{"formula": "InGaZnO4 in the amorphous phase", "case": "O atom (bonded to 2 In and 2 Zn; 3.10 Å from the defect) at interstitial H (charge -1; as H on metal; nearest metals Zn at 1.6 Å, Zn at 1.7 Å, Zn at 3.0 Å, Ga at 3.1 Å and Zn at 3.2 Å)", "xc": "HSE06 on r²SCAN geometries", "remark": "such values missed their lab check; a learned potential made the glass; usually not the lowest form at this charge", "¹⁷O C_Q [MHz]": -3.21}